According to r²SCAN, La4RuZn (C2/c) has a CIELAB lightness of 77, an a* of -1, a b* (CIELAB color) of 2 and a CIELAB chroma of 3.
According to r²SCAN, Co2MoGa (Fm-3m) has a CIELAB lightness of 84, an a* of -3, a b* (CIELAB color) of -1 and a CIELAB chroma of 3.
At the r²SCAN level, CaMg3Rh4 (P4/mmm) shows a CIELAB lightness of 79, an a* of 1, a b* (CIELAB color) of 3 and a CIELAB chroma of 3.
At the r²SCAN level, SrCaCuAs2 (Cmc21) shows a CIELAB lightness of 54, an a* of -1, a b* (CIELAB color) of -14 and a CIELAB chroma of 14.